* MgPd6Te2 (P-62m): r²SCAN average Bader charge of Mg 1.58 e, average Bader charge of Pd -0.34 e, average Bader charge of Te 0.24 e
* W4Co2C (Fd-3m, no. 227): r²SCAN average Bader charge of W 0.66 e, average Bader charge of Co -0.41 e, average Bader charge of C -1.83 e
* Sc6CuIn2 (P-62m, no. 189): r²SCAN magnetic moment 0.44 Bohr magnetons per atom
* CsWCl6 (C2/c): r2SCAN+U+rVV10 E_form -1.38 eV per atom
* TiNb14Al (P4/mmm): r²SCAN average Bader volume of Ti 11.9 Å^3, average Bader volume of Nb 18.3 Å^3, average Bader volume of Al 17.0 Å^3
* La4Sn (Imma, no. 74): r²SCAN La 5d orbital occupancy per atom 2.3, centroid of the occupied La 5d PDOS (E_F = 0) -1.18 eV, La 4f orbital occupancy per atom 0.1, centroid of the occupied La 4f PDOS (E_F = 0) -0.83 eV, Sn 5s orbital occupancy per atom 1.3, centroid of the occupied Sn 5s PDOS (E_F = 0) -7.17 eV
* C18H18N2S2 (Cc, no. 9): r2SCAN+rVV10 S 3p orbital occupancy per atom 4.1, occupied S 3p band centre relative to the VBM -2.18 eV
* Tl2PbBe2F8 (R-3m, no. 166): r2SCAN shifted to the HSE06 gap+SOC zero-frequency electronic refractive index 1.77, optical dielectric constant 3.15, refractive index at a wavelength of 589 nm 1.81, long-wavelength birefringence 0.018, Δn at 589 nm 0.025, Abbe number 31